DFT results

[DFT-PBEsol] ordered GeS₀.₅Se₁.₅ in C2, #5, (001) plane strained biaxially by -1.2%: volume = 25.7 Å³ per atom
[rev-vdW-DF2] ScInAl₄N₆ in Cm, #8: formation energy = -1.39 eV per atom
[BLYP] FePtCo₆ in P4/mmm, #123: magnetic moment = 1.60 μB per atom
[hybrid DFT (HSE06)] AlB₃N₄ in C2/m, #12: computed smallest direct gap = 4.013 eV